Computed values

When S substituting for Co at the coincidence interface of Si-terminated CoSi2(111) with N-terminated wurtzite AlN(000-1) (one solute atom per 1.10 nm², matched at 9:13 surface cells, rotated by 13.9°, AlN strained by 0.7% and 0.7%) is calculated with r²SCAN (remark: not checked against measurements; an idealized interface, with no sites tried inside the AlN; the solute relaxes over 1 Å off that site), the min E_seg vs. substitutional solute in bulk CoSi2 (E_seg < 0: segregation favored) is -0.70 eV.
When S substituting for Co at the Σ3 (112)[1-10] symmetric tilt boundary in fluorite CoSi2 (one solute atom per 1.04 nm²) is calculated with PBEsol (remark: not checked against measurements), the min E_seg vs. substitutional solute in bulk CoSi2 (E_seg < 0: segregation favored) is -0.51 eV.
We ran r²SCAN on Sb on the Si sublattice at the coincidence interface of Si-terminated CoSi2(111) against bcc Ta(110) (substituting on the most open Si site, one solute atom per 1.22 nm², matched at 5:8 surface cells, rotated by 24.7°, Ta strained by 0.5% and -1.5%) (remark: not checked against measurements; an idealized interface, with no sites tried inside the Ta) and found that its ΔE_seg from a substitutional site in bulk CoSi2 (negative = attractive) is 0.12 eV.